DFT results

Formula  Symmetry  Method  Result
chalcopyrite CuBSe2  -  HSE06 with spin-orbit coupling where it matters, at 300 K  density of states effective mass of holes calculated with the HSE06 hybrid functional 0.52 mₑ
BaNb8O14  Pbam  r²SCAN  shear modulus 113 GPa; modulus of elasticity 283 GPa
MnBi10Te7  C2/m  r²SCAN+rVV10  shear modulus 20 GPa; modulus of elasticity 51 GPa
ZrHf3S8  R-3m  r²SCAN+rVV10  B0 50 GPa
Ge2Te3  R-3m  r²SCAN+D4  B0 32 GPa
Ga3SbAs2  Cmc21  HSE06  calculated electronic band gap 0.52 eV
ZnMgO2  P4/mmm  r²SCAN  crystallographic density Dx 5.30 g/cc; decomposition energy (negative if stable) 47 meV per atom; cohesive energy (E_coh) 4.47 eV atom⁻¹
Fe2Sc4CsTe2  P4/mmm  a learned potential, on a structure that the potential relaxed and DFT didn't  volume of the MLFF-optimized structure without DFT optimization 25.31 Å³ per atom; MLIP formation energy (MLIP-relaxed structure, no DFT relaxation) -0.675 eV atom⁻¹; ML-potential decomposition energy (negative if stable, structure relaxed by the potential and not by DFT) 56 meV per atom